First-principles data

Calculations on Mn31Si12 [P321] with r2SCAN yield a mean atomic volume of 13 Å3/atom. Calculations on TiIrCuSn [F-43m] with r2SCAN yield a mean atomic volume of 16 Å3/atom. With r2SCAN, we obtain for Ca2SnN2 [#64] a mean atomic volume of 17 Å3/atom. With r2SCAN, we obtain for Pd4AgSn [#12] a mean atomic volume of 16 Å3/atom.